## cubic pyrochlore silver antimonate
r²SCAN results
EFG V_zz (O): 9.74 ×10²¹ V/m²
asymmetry parameter of the electric field gradient at O: 0.82
O quadrupolar coupling constant C_Q (absolute value): 6.03 MHz
maximum oxygen nuclear quadrupole resonance (NQR) frequency: 1.64 MHz

## UPb (No. 141)
r²SCAN results
EFG V_zz (Pb): 47.0 ×10²¹ V/m²
asymmetry parameter of the electric field gradient at Pb: 0.04

## Sb2Se3 (Fdd2)
r²SCAN+rVV10 results
EFG V_zz (Sb): -10.3 ×10²¹ V/m²
asymmetry parameter of the electric field gradient at Sb: 0.11
Sb quadrupolar coupling constant C_Q (absolute value): 135 MHz
maximum antimony nuclear quadrupole resonance (NQR) frequency: 40.5 MHz

## Dy2Co(SO4)2(TeO3)2 (No. 2)
r²SCAN+U results
EFG V_zz (S): 1.81 ×10²¹ V/m²
asymmetry parameter of the electric field gradient at S: 0.65
S quadrupolar coupling constant C_Q (absolute value): 3.05 MHz
maximum sulfur nuclear quadrupole resonance (NQR) frequency: 1.63 MHz

## Na4Pu3SbS8 (R-3m)
r²SCAN results
EFG V_zz (Sb): -3.51 ×10²¹ V/m²
asymmetry parameter of the electric field gradient at Sb: 0.00
Sb quadrupolar coupling constant C_Q (absolute value): 46.1 MHz
maximum antimony nuclear quadrupole resonance (NQR) frequency: 13.8 MHz

## CsRbZn2Sb2 (No. 164)
r²SCAN+rVV10 results
EFG V_zz (Cs): -10.1 ×10²¹ V/m²
asymmetry parameter of the electric field gradient at Cs: 0.00
Cs quadrupolar coupling constant C_Q (absolute value): 0.836 MHz
maximum cesium nuclear quadrupole resonance (NQR) frequency: 0.179 MHz
EFG V_zz (Rb): -3.00 ×10²¹ V/m²
asymmetry parameter of the electric field gradient at Rb: 0.00

## Mn6OF11 (C2)
r²SCAN+U results
EFG V_zz (O): 12.3 ×10²¹ V/m²
asymmetry parameter of the electric field gradient at O: 0.42
O quadrupolar coupling constant C_Q (absolute value): 7.60 MHz
maximum oxygen nuclear quadrupole resonance (NQR) frequency: 2.21 MHz

## MgPtZn2 (No. 59)
r²SCAN results
EFG V_zz (Mg): 1.19 ×10²¹ V/m²
asymmetry parameter of the electric field gradient at Mg: 0.12
Mg quadrupolar coupling constant C_Q (absolute value): 5.70 MHz
maximum magnesium nuclear quadrupole resonance (NQR) frequency: 1.71 MHz
EFG V_zz (Zn): -2.46 ×10²¹ V/m²
asymmetry parameter of the electric field gradient at Zn: 0.65

## Fe2CrAl (P4/mmm)
r²SCAN results
EFG V_zz (Al): -1.08 ×10²¹ V/m²
asymmetry parameter of the electric field gradient at Al: 0.00
Al quadrupolar coupling constant C_Q (absolute value): 3.85 MHz
maximum aluminum nuclear quadrupole resonance (NQR) frequency: 1.15 MHz

## Sr3PdIn3Sn2 (No. 189)
r²SCAN results
EFG V_zz (Sn): -26.5 ×10²¹ V/m²
asymmetry parameter of the electric field gradient at Sn: 0.00

## Mg5AgAu2In2 (No. 127)
r²SCAN results
EFG V_zz (Ag): -3.11 ×10²¹ V/m²
asymmetry parameter of the electric field gradient at Ag: 0.00
EFG V_zz (In): 3.58 ×10²¹ V/m²
asymmetry parameter of the electric field gradient at In: 0.77
In quadrupolar coupling constant C_Q (absolute value): 66.9 MHz
maximum indium nuclear quadrupole resonance (NQR) frequency: 10.6 MHz

## Ba3ZnGe3 (C2/m)
r²SCAN results
EFG V_zz (Zn): -2.63 ×10²¹ V/m²
asymmetry parameter of the electric field gradient at Zn: 0.47
Zn quadrupolar coupling constant C_Q (absolute value): 7.75 MHz
maximum zinc nuclear quadrupole resonance (NQR) frequency: 2.23 MHz

## Ag3CuPd3O8 (No. 12)
r²SCAN+U results
EFG V_zz (Cu): 19.0 ×10²¹ V/m²
asymmetry parameter of the electric field gradient at Cu: 0.17
Cu quadrupolar coupling constant C_Q (absolute value): 101 MHz
maximum copper nuclear quadrupole resonance (NQR) frequency: 50.9 MHz

## Sr2LaYS4 (No. 10)
r²SCAN+rVV10 results
EFG V_zz (La): 2.01 ×10²¹ V/m²
asymmetry parameter of the electric field gradient at La: 0.93
La quadrupolar coupling constant C_Q (absolute value): 10.0 MHz
maximum lanthanum nuclear quadrupole resonance (NQR) frequency: 1.94 MHz
EFG V_zz (Y): 0.60 ×10²¹ V/m²
asymmetry parameter of the electric field gradient at Y: 0.91

## RuO(SO4) (No. 15)
r²SCAN results
EFG V_zz (Ru): 5.84 ×10²¹ V/m²
asymmetry parameter of the electric field gradient at Ru: 0.97
Ru quadrupolar coupling constant C_Q (absolute value): 65.0 MHz
maximum ruthenium nuclear quadrupole resonance (NQR) frequency: 17.3 MHz
EFG V_zz (S): -1.53 ×10²¹ V/m²
asymmetry parameter of the electric field gradient at S: 0.48

## YMgAu4Ga2 (No. 166)
r²SCAN results
EFG V_zz (Y): 0.76 ×10²¹ V/m²
asymmetry parameter of the electric field gradient at Y: 0.00
EFG V_zz (Mg): 0.78 ×10²¹ V/m²
asymmetry parameter of the electric field gradient at Mg: 0.00
Mg quadrupolar coupling constant C_Q (absolute value): 3.77 MHz
maximum magnesium nuclear quadrupole resonance (NQR) frequency: 1.13 MHz

## YNiP2 (No. 119)
r²SCAN results
EFG V_zz (P): 6.91 ×10²¹ V/m²
asymmetry parameter of the electric field gradient at P: 0.14

## SrPdGe (No. 198)
r²SCAN results
EFG V_zz (Sr): -0.19 ×10²¹ V/m²
asymmetry parameter of the electric field gradient at Sr: 0.00
Sr quadrupolar coupling constant C_Q (absolute value): 1.37 MHz
maximum strontium nuclear quadrupole resonance (NQR) frequency: 0.228 MHz
EFG V_zz (Pd): 8.19 ×10²¹ V/m²
asymmetry parameter of the electric field gradient at Pd: 0.00

## YNiCu2 (R3m)
r²SCAN results
EFG V_zz (Y): -6.23 ×10²¹ V/m²
asymmetry parameter of the electric field gradient at Y: 0.00
EFG V_zz (Ni): 3.87 ×10²¹ V/m²
asymmetry parameter of the electric field gradient at Ni: 0.00
Ni quadrupolar coupling constant C_Q (absolute value): 15.1 MHz
maximum nickel nuclear quadrupole resonance (NQR) frequency: 7.57 MHz

## Y4Ni2InSi4 (C2/m)
r²SCAN results
EFG V_zz (Ni): -2.22 ×10²¹ V/m²
asymmetry parameter of the electric field gradient at Ni: 0.81
Ni quadrupolar coupling constant C_Q (absolute value): 8.72 MHz
maximum nickel nuclear quadrupole resonance (NQR) frequency: 4.81 MHz
EFG V_zz (In): -8.72 ×10²¹ V/m²
asymmetry parameter of the electric field gradient at In: 0.54

## C12H11ClO (No. 9)
r²SCAN+rVV10 results
EFG V_zz (O): -17.6 ×10²¹ V/m²
asymmetry parameter of the electric field gradient at O: 0.19
O quadrupolar coupling constant C_Q (absolute value): 10.9 MHz
maximum oxygen nuclear quadrupole resonance (NQR) frequency: 3.25 MHz
EFG V_zz (Cl): 33.9 ×10²¹ V/m²
asymmetry parameter of the electric field gradient at Cl: 0.12

## Sc2AgSi2 (No. 127)
r²SCAN results
EFG V_zz (Sc): -2.11 ×10²¹ V/m²
asymmetry parameter of the electric field gradient at Sc: 0.93
Sc quadrupolar coupling constant C_Q (absolute value): 11.2 MHz
maximum scandium nuclear quadrupole resonance (NQR) frequency: 2.18 MHz
EFG V_zz (Ag): -0.45 ×10²¹ V/m²
asymmetry parameter of the electric field gradient at Ag: 0.00

## Sc5SiSe4 (No. 87)
r²SCAN results
EFG V_zz (Si): 1.62 ×10²¹ V/m²
asymmetry parameter of the electric field gradient at Si: 0.00
EFG V_zz (Se): 1.94 ×10²¹ V/m²
asymmetry parameter of the electric field gradient at Se: 0.30

## RuCuZnGa (No. 47)
r²SCAN results
EFG V_zz (Ga): 7.23 ×10²¹ V/m²
asymmetry parameter of the electric field gradient at Ga: 0.92
Ga quadrupolar coupling constant C_Q (absolute value): 29.9 MHz
maximum gallium nuclear quadrupole resonance (NQR) frequency: 16.9 MHz

## water (No. 20)
r²SCAN+rVV10 results
EFG V_zz (O): 8.10 ×10²¹ V/m²
asymmetry parameter of the electric field gradient at O: 0.84
O quadrupolar coupling constant C_Q (absolute value): 5.01 MHz
maximum oxygen nuclear quadrupole resonance (NQR) frequency: 1.36 MHz

## Y2ZrNi9 (No. 166)
r²SCAN results
EFG V_zz (Y): -1.14 ×10²¹ V/m²
asymmetry parameter of the electric field gradient at Y: 0.00
EFG V_zz (Zr): 8.20 ×10²¹ V/m²
asymmetry parameter of the electric field gradient at Zr: 0.00
Zr quadrupolar coupling constant C_Q (absolute value): 34.9 MHz
maximum zirconium nuclear quadrupole resonance (NQR) frequency: 10.5 MHz

## Pd5GaSe (No. 123)
r²SCAN results
EFG V_zz (Ga): -1.36 ×10²¹ V/m²
asymmetry parameter of the electric field gradient at Ga: 0.00
Ga quadrupolar coupling constant C_Q (absolute value): 5.63 MHz
maximum gallium nuclear quadrupole resonance (NQR) frequency: 2.82 MHz
EFG V_zz (Se): 4.22 ×10²¹ V/m²
asymmetry parameter of the electric field gradient at Se: 0.00

## MgTe (P63/mmc)
r²SCAN+rVV10 results
EFG V_zz (Mg): -0.065 ×10²¹ V/m²
asymmetry parameter of the electric field gradient at Mg: 0.00
Mg quadrupolar coupling constant C_Q (absolute value): 0.314 MHz
maximum magnesium nuclear quadrupole resonance (NQR) frequency: 0.094 MHz

## TlPdPaS3 (Cmcm)
r²SCAN+rVV10 results
EFG V_zz (Tl): -9.31 ×10²¹ V/m²
asymmetry parameter of the electric field gradient at Tl: 0.50

## Na2CaCdSb2 (No. 26)
r²SCAN+rVV10 results
EFG V_zz (Ca): 0.73 ×10²¹ V/m²
asymmetry parameter of the electric field gradient at Ca: 0.58
Ca quadrupolar coupling constant C_Q (absolute value): 0.719 MHz
maximum calcium nuclear quadrupole resonance (NQR) frequency: 0.149 MHz
EFG V_zz (Cd): 5.19 ×10²¹ V/m²
asymmetry parameter of the electric field gradient at Cd: 0.79

## Y5AuSe4 (No. 87)
r²SCAN results
EFG V_zz (Se): -2.66 ×10²¹ V/m²
asymmetry parameter of the electric field gradient at Se: 0.62

## HfZr2As3 (No. 71)
r²SCAN results
EFG V_zz (Hf): 3.38 ×10²¹ V/m²
asymmetry parameter of the electric field gradient at Hf: 0.03
Hf quadrupolar coupling constant C_Q (absolute value): 276 MHz
maximum hafnium nuclear quadrupole resonance (NQR) frequency: 59.0 MHz
EFG V_zz (Zr): -0.70 ×10²¹ V/m²
asymmetry parameter of the electric field gradient at Zr: 0.03